r2SCAN on HSE06 geometries run on α-quartz SiO2 in P3221, vacancy of O, charge +1, spin 1/2, about C1 symmetry, nucleus: O with 2 Si at 1.61 to 1.62 Å, 1.62 Å from the atom with the most spin, the 2nd highest in isotropic coupling's size of 3 such (remark: this charge is never the stable one) finished: ¹⁷O NQCC = -5.37 MHz, Voronoi spin population of the atom = 0.051 electrons